{"compound": "Al3 Ir1", "space_group": "P63/mmc", "system": "freestanding 0.21 nm (11-20) film, 1-atomic-layer slab, [1-100] transport direction, 300 K", "method": "PBEsol + non-self-consistent spin-orbit coupling on rescaled r²SCAN geometries", "remark": "not checked against measurements; partly reconstructed from the ideal cut", "ballistic-limit G/W [G₀/nm]": 2.51, "Sharvin conductance per unit area [×10¹⁵ S/m²]": 0.910, "ratio of ballistic conductance per cross-sectional area to that of the bulk": 3.49, "σ/σ_bulk (same constant τ)": 2.89}
{"compound": "hexagonal germania", "system": "Y replacing Ge paired with N replacing O, charge +1, spin 1/2, about C1 symmetry, nucleus: O with 1 Ge at 1.70 Å and 1 Y at 2.05 Å, 3.3 Å from the atom with the most spin", "method": "DD-PBE0 on HSE06 geometries", "remark": "a lower, rearranged state exists", "¹⁷O A_iso [MHz]": -0.88, "uniaxial hyperfine constant b of the oxygen-17 nucleus (A∥ = a + 2b) [MHz]": -1.47, "nuclear quadrupole coupling constant of ¹⁷O [MHz]": -5.93, "net unpaired spin inside the atomic Voronoi polyhedron [electrons]": 0.008}
{"compound": "pristine Ir(111) slab", "system": "band of the rock of CH3 bonded to N (the 4th highest in wavenumber of 4 such; 5 modes per cell) at the reacting site after the step Hf(NMe2)4 → Hf(NMe2)3* + NMe2*, cell covering 1.0 square nanometres", "method": "r²SCAN+rVV10", "remark": "such values missed their lab check in r2SCAN+rVV10; the product may have lower forms", "harmonic vibrational frequency (intensity-weighted average) [1/cm]": 1077, "harmonic vibrational frequency upon H-to-D isotopic substitution [1/cm]": 827}
{"compound": "copper", "space_group": "Fm-3m", "system": "ordered alloy with beryllium at a site fraction x = 1/16 on the copper sublattice, charge-neutral Cu15Be supercell (Im-3m) under uniaxial tensile stress along [110]", "method": "r2SCAN", "length of the most stretched Cu–Be bond at 0% tensile strain [Å]": 2.486, "length of the most stretched Cu–Be bond at 1% tensile strain [Å]": 2.518, "length of the most stretched Cu–Be bond at 2.5% tensile strain [Å]": 2.569, "length of the most stretched Cu–Be bond at 5% tensile strain [Å]": 2.654, "length of the most stretched Cu–Be bond at 6.2% tensile strain [Å]": 2.697, "length of the most stretched Cu–Be bond at 7.5% tensile strain [Å]": 2.740}
{"compound": "3C-silicon carbide", "system": "migration of the Zr interstitial, path: the lowest for long-range travel, charge +2", "method": "PBEsol", "remark": "a change of spin could lower the barrier; a rival form or path lies close; not checked against measurements", "volume of migration, defined as +∂Em/∂p [Å3]": 2.2, "strain derivative of the migration barrier for biaxial strain in the (001) plane (tensile positive), minimum over orientations [meV/%]": -45, "strain derivative of the migration barrier for biaxial strain in the (001) plane (tensile positive), maximum over orientations [meV/%]": -32, "lower limit over orientations of the slope of hopping barrier versus tensile strain, uniaxial loading along [110] [meV/%]": -79, "(∂Em/∂ε)_max over orientations, uniaxial stress along [110], tension positive [meV/%]": 43}
{"compound": "fluorinated (001) surface of monoclinic HfO2, with 7.6 bridging F per nm², after adsorbing 5.7 HF per nm²", "system": "removal of one surface atom as HfF4(g), simulation cell with a 1.05 nm² cross-section parallel to the surface", "method": "HSE06//r²SCAN+rVV10", "remark": "not checked against measurements; a rebuilt layer, which a real surface needn't reach; an upper bound; the starting surface has a lower form", "removal energy of the most easily removed site found, with surface species providing any ligands [eV]": 3.28}
{"compound": "melt-quenched amorphous InGaZnO4 (quench rate 270 K/ps)", "system": "H that isn't a hydroxyl's at an O vacancy holding one H (charge 0; with one electron trapped on metals)", "method": "r2SCAN", "remark": "not checked against measurements; a learned potential made the glass; such forms are almost never the stable ones; some sites may ionize in a larger cell; some sites aren't minima in HSE06; some sites have a separate and much higher structure than the next lower charge's", "⟨a_iso(¹H)⟩ over 21 sites [MHz]": 49, "¹H isotropic hyperfine coupling a_iso (lowest of 21 sites) [MHz]": 3.0, "highest ¹H isotropic hyperfine coupling A_iso among 21 sites [MHz]": 218, "site-to-site variation in the isotropic ¹H hyperfine coupling (1σ, 21 sites) [MHz]": 62, "isotropic ¹H hyperfine coupling, mean over the 3 sites where it's bonded to 1 In and 1 Ga [MHz]": 88, "isotropic ¹H hyperfine coupling, mean over the 5 sites where it's bonded to 1 In and 1 Zn [MHz]": 32}
{"compound": "molybdenum", "space_group": "Im-3m", "system": "kink in a step parallel to the [-111] direction on the (211) facet, using the kinked (15 7 10) surface without reconstruction, kink separation 8.1 Å, terraces of width 11.6 Å", "method": "PBEsol", "reduction in kink energy due to relaxation [meV]": 154, "number of extra broken bonds per kink relative to the straight step (3.25 Å cutoff)": 1.33}
{"compound": "gaseous BMe(hfac)", "system": "name: (hexafluoroacetylacetonato)(methyl)boron", "method": "ωB97M-V//ωB97X-D3(BJ)", "remark": "not checked against measurements", "ionization energy (adiabatic) [eV]": 7.57}
{"compound": "Ga2O3", "space_group": "C2/m", "system": "β-gallia-type structure, axes b < c < a, β = 104°, in compression along [001], other stresses relaxed", "method": "r2SCAN", "remark": "past the first instability in r2SCAN", "bond distance r_Ga–O (bond stretched most by the load, compressive strain 12%) [Å]": 2.035, "bond distance r_Ga–O (bond stretched most by the load, compressive strain 14%) [Å]": 2.060, "bond distance r_Ga–O (bond stretched most by the load, compressive strain 16%) [Å]": 2.088, "bond distance r_Ga–O (bond stretched most by the load, compressive strain 18%) [Å]": 2.120, "bond distance r_Ga–O (bond stretched most by the load, compressive strain 20%) [Å]": 2.153, "bond distance r_Ga–O (bond stretched most by the load, compressive strain 22%) [Å]": 2.188}
{"compound": "amorphous Ga-Zn oxide (Ga:Zn = 5:1)", "system": "O atom (bonded to 2 Ga at 1.80 to 1.82 Å), defect-free, quenched sample 8", "method": "r²SCAN with semicore states", "remark": "such values missed their lab check; a learned potential made the glass", "¹⁷O NMR quadrupolar coupling parameter C_Q [MHz]": 5.42}
{"compound": "NH2/H-terminated Si(100)-(2×1) (one of each per dimer, all NH2 on the same side of the dimer row)", "system": "band of the skeletal bend at N bonded to two C and Hf (mixed with the skeletal bend at Hf bonded to five N; 3 modes per cell) at the reacting site after the step N-H* + Hf(NEtMe)4 → N-Hf(NEtMe)3* + HNEtMe, cell covering 1.2 square nanometres", "method": "r²SCAN+rVV10", "remark": "the product may have lower forms", "lower end of the band's harmonic frequency range [1/cm]": 413, "upper end of the band's harmonic frequency range [1/cm]": 438, "harmonic vibrational wavenumber for light polarised along the surface normal [1/cm]": 432, "band position (harmonic, electric vector parallel to the surface) [1/cm]": 426}
{"compound": "hexagonal gallium(III) nitride", "system": "Ca replacing Ga paired with Al replacing Ga, charge +1, spin 1, about C1 symmetry, nucleus: N with 3 Ga at 1.96 to 1.98 Å and 1 Ca at 2.26 Å, 3.84 Å from the atom with the most spin", "method": "HSE06", "¹⁴N isotropic hyperfine coupling constant [MHz]": 13.4, "¹⁴N dipolar HFCC A_dip (A∥ = A_iso + 2A_dip) [MHz]": 17.6, "CQ(¹⁴N) [MHz]": 3.97, "η": 0.02, "net unpaired spin inside the atomic Voronoi polyhedron [electrons]": 0.747, "s-orbital spin population in the atom's PAW sphere [electrons]": 0.019}
{"compound": "tantalum disilicide", "space_group": "P6222", "system": "freestanding NW (wire axis ∥ [2-1-10], D = 0.59 nm), 9-atom Ta3Si6 repeat unit, axial transport at 300 K", "method": "RPBE on rescaled r²SCAN geometries", "remark": "not checked against measurements; partly reconstructed from the ideal cut", "Sharvin conductance [G₀]": 1.02, "Sharvin conductance per unit area [×10¹⁵ S/m²]": 0.285, "ratio of ballistic conductance per cross-sectional area to that of the bulk": 0.770, "σ/σ_bulk (same constant τ)": 1.03}
{"compound": "intermediate of the gas-phase ligand exchange Pt(acac)2 + SiH(CH3)3 → PtH(acac) + Si(CH3)3(OC(CH3)(CHC(CH3)(O)))", "system": "singlet, whose only reacting bonds are the old Pt-O and the new Pt-H; acac: acetylacetonate", "method": "PW6B95-D3(BJ)//ωB97X-D3(BJ)", "remark": "not checked against measurements", "enthalpy relative to the separated reactants at 298 K [kJ/mol]": -37.1}
{"compound": "amorphous phase of In-Ga-Zn-O with 1:1:2 cation stoichiometry", "system": "O vacancy with one H 3.6 Å away (charge 0; as H on metal; the missing O was bonded to 1 In, 1 Ga and 2 Zn; the metals nearest to the vacant site are In at 2.0 Å, In at 2.0 Å, Zn at 2.1 Å, Ga at 2.6 Å and Zn at 3.3 Å)", "method": "r2SCAN", "remark": "not checked against measurements; a learned potential made the glass; it may ionize in a larger cell; this form is never the stable one in HSE06", "square root of the second central moment of the full EPR spectrum due to In, Ga and H hyperfine interactions [mT]": 247.5, "RMS field spread σB of the whole In, Ga and H EPR hyperfine pattern about its center of gravity (largest single-nucleus contribution excluded) [mT]": 142.5, "participation ratio P of the spin distribution (~160-atom cell, whole cell = 1)": 0.094}
{"compound": "gaseous MoCl5(AsH3)", "system": "name: (arsine)pentachloromolybdenum", "method": "binary-encounter-Bethe (BEB) theory on Hartree-Fock orbitals with an ωB97M-V threshold", "remark": "not checked against measurements; its ionization threshold is unsure", "total electron impact ionisation cross-section at 10 eV [Å²]": 0.0646}
{"compound": "SiF3CH3 on Pt(111)", "method": "optB88-vdW//rev-vdW-DF2", "remark": "the same calculation in rev-vdW-DF2 missed its lab check", "E_ads (negative if bound) [eV]": -0.41, "ΔE_form (ref. CH4(g), SiH4(g), HF(g), H2(g)) [eV]": -4.43}
{"compound": "cristobalite-like germanium diselenide", "space_group": "I-42d", "system": "Pt replacing Ge", "method": "HSE06", "remark": "spin-orbit coupling matters here, and is left out; less sure for a partly filled d or f shell; a charge may not be stable; the host's gap may be too narrow", "(2−/3−) thermodynamic transition level above the valence band edge [eV]": 2.21, "(2−/3−) thermodynamic transition level below the conduction band edge [eV]": 0.24, "(3−/4−) thermodynamic transition level above the valence band edge [eV]": 2.40, "(3−/4−) thermodynamic transition level below the conduction band edge [eV]": 0.05}
{"compound": "bimolecular gas-phase exchange MoO2I2 + Al(C2H5)3 → MoO2(C2H5)I + Al(C2H5)2I", "method": "ωB97M-V//ωB97X-D3(BJ)", "remark": "not checked against measurements", "ΔrH(298 K) [kJ/mol]": -56.0, "ΔG_rxn (100 °C, 1 bar) [kJ/mol]": -60.5, "ΔG_rxn (200 °C, 1 bar) [kJ/mol]": -62.0, "ΔG_rxn (300 °C, 1 bar) [kJ/mol]": -63.5, "ΔG_rxn (400 °C, 1 bar) [kJ/mol]": -65.0}
{"compound": "pristine rhodium (111) substrate", "system": "surface Rh atom (bonded to H and 9 Rh; level with the adsorbate-free surface's top heavy atom) beside the adsorbed product of the step Pt(MeCp)Me3 → Pt(MeCp)Me2* + Me*, adsorption density 1.01 nm⁻²", "method": "r²SCAN ΔSCF on r²SCAN+rVV10 geometries", "remark": "its lab check passed, but had no case like this; the product may have lower forms", "Rh 3d5/2 binding energy (referenced to the Fermi level, calibrated to one measured line) [eV]": 306.92, "Rh 3d5/2 BE shift from the substrate signal [eV]": -0.29, "Rh 3d5/2 XPS shift due to initial-state effects, measured from the substrate's own peak [eV]": -0.40, "screening component of the substrate-referenced rhodium 3d5/2 binding-energy shift [eV]": 0.11}
{"compound": "zinc blende gallium(III) arsenide", "space_group": "F-43m", "system": "O replacing As, defect charge +1, point group C3v", "method": "HSE06 at r²SCAN's lattice", "average distance between the defect O and its 3 neighbouring Ga atoms in a supercell of 64 lattice sites sampled at a single k-point [Å]": 2.017}
{"compound": "alpha-Al2O3", "space_group": "R-3c", "system": "C on O's site next to Ga on Al's site, in its lowest form at each charge", "method": "DD-r²SCAN", "remark": "not checked against measurements", "V_rel (q = -2, EF = VBM) [Å3]": 14.5, "V_rel (q = -2, EF = CBM) [Å3]": -1.6, "biaxial strain coefficient of the formation energy ((001) plane, tensile strain positive) in charge state -2, Fermi energy at the valence-band maximum [meV/%]": -562, "strain derivative of the defect formation energy for uniaxial stress along [100] (tensile strain positive), charge state -2, EF at the VBM, minimum over defect orientations [meV/%]": -217, "maximum strain derivative of the defect formation energy over orientations, uniaxial tension along [100], charge state -2, Fermi level at the VBM [meV/%]": -177}
{"compound": "α-cristobalite SiO2(101) with 4.9 NH2 per nm²", "system": "band of the N-H stretch of weakly hydrogen-bonded NH2 bonded to Hf and Si (one mode per cell) at the reacting site after the step N-H* + HfCl4 → N-HfCl3* + HCl, 1.6 nm² cell", "method": "PBEsol", "remark": "not checked against measurements; one of several forms of this termination; the product may have lower forms; rough, from few k-points", "integrated IR absorption intensity per cell, summed over both in-plane polarisations [km/mol]": 320}
{"compound": "the gas-phase dissociative electron attachment e⁻ + AsCl2(NiPr2) → AsCl(NiPr2)⁻ + Cl", "method": "PBE0-D3(BJ)//ωB97X-D3(BJ)", "remark": "not checked against measurements", "thermodynamic threshold (T = 0 K) [eV]": 1.94}
{"compound": "calcium fluoride", "space_group": "Fm-3m", "system": "Y replacing Ca paired with O replacing F, defect charge 0, point group C3v", "method": "HSE06 at r²SCAN's lattice", "O–Y bond length at the defect [Å]": 2.091}
{"compound": "amorphous In-Ga-Zn oxide (In:Ga:Zn = 2:1:1)", "system": "O atom (bonded to 3 In and 1 Ga; 3.83 Å from the defect) at an O vacancy with one H 2.9 Å away (charge -1; as H on metal; the missing O was bonded to 2 In, 1 Ga and 1 Zn; the metals nearest to the vacant site are Ga at 1.6 Å, In at 1.9 Å, Zn at 2.3 Å, In at 2.3 Å and Zn at 3.0 Å)", "method": "HSE06 on r²SCAN geometries", "remark": "such values missed their lab check; a learned potential made the glass; it may ionize in a larger cell; metals trap two of the electrons, and in HSE06 such forms are almost never as stable as charge +1", "¹⁷O NMR quadrupolar coupling parameter C_Q [MHz]": 3.10}
{"compound": "otherwise uncovered (10-10) surface of GaN", "system": "reaction CH3* + H* → CH4(g) (recombinative desorption) at two bonded surface atoms (B-CH3 and N-H), cell cross-section 1.32 nm² parallel to the surface", "method": "ωB97M-V//r²SCAN+rVV10", "remark": "r2SCAN+rVV10 missed its lab check on barriers", "activation energy barrier (Ea) [eV]": 2.31, "Ea,rev (from adsorbed products) [eV]": 2.06}
{"compound": "aqueous cleavage of the Si-N bond of Si(SiH3)(NH2)2-NHSiH3 (a cluster model of silicon-rich nitride) by water (helped by H3PO4)", "system": "extra explicit waters: 3, etchant: 1 M, mechanism: associative", "method": "ωB97M-V/SMD//B3LYP-D4", "remark": "this method missed its lab check; probably overstates the barrier, as another protonated group would leave first; another of the molecules may react from a side branch more easily; ωB97M-V's Si-N barriers are far below those from measured etch rates", "ΔG‡(25 °C, largest rise from reactants or any earlier minimum) [kJ/mol]": 46.2, "per-bond log10 TST rate (rate in s⁻¹) for 1 M etchant at T = 25 °C": 4.7}
{"compound": "a bilayer of boron phosphide on WSSe (Se-W-S from the bottom) sliding from AbA Ba to AbA Cb stacking", "system": "sites lettered from the bottom, anions in capitals, strained to a common lattice", "method": "LDA", "remark": "not checked against measurements", "lattice parameter a [Å]": 3.186, "change in electrostatic potential difference across the slab (vacuum above minus vacuum below) [mV]": 175.4, "magnitude of ΔP_2D/2 on switching (out-of-plane dipole per unit area) [pC/m]": 0.776, "sliding barrier (out of AbA Cb stacking) [meV per unit cell]": 29.24, "sliding barrier per area (out of AbA Cb stacking) [meV/Å²]": 3.326, "sliding barrier (out of AbA Ba stacking) [meV per unit cell]": 0.60}
{"compound": "an O vacancy with added S near the interface of amorphous SiO2 on amorphous InGaZnO4", "system": "0.3 Å into the amorphous SiO2 from interface 1", "method": "HSE06", "remark": "one site in one model; its depth differs with its charge", "net magnetic moment (spin only) in charge state +2 [μB]": 0.00, "nearest-neighbour distance of the S atom (S–O), q = +2 [Å]": 1.687, "Q(S) from IAO analysis, charge state +2 [e]": 0.11}
{"compound": "pristine (010) facet of Pnma NiSi (smallest lattice constant b)", "system": "surface Si atom (bonded to 4 Ni and Si, and to Ru of the adsorbate; 0.2 Å above the adsorbate-free surface's top heavy atom; one of 2 alike) beside intact adsorbed Ru(EtCp)2, adsorption density 0.44 nm⁻²", "method": "r²SCAN+rVV10", "remark": "the thin slab distorts; the surface is metastable, as it has a lower form; partly dissociated, with a bond stretched by over 18%", "shortest Si–Ni bond length [Å]": 2.28, "max. Si-Ni bond distance [Å]": 2.47, "silicon–silicon bond length [Å]": 2.57, "Si–Ru bond length to the adsorbate [Å]": 2.42}